Calculated properties

* gaseous GaMe(PH3)⁺, doublet, cation of: methyl(phosphine)gallium: ωB97X-D3(BJ) ZPE 1.700 eV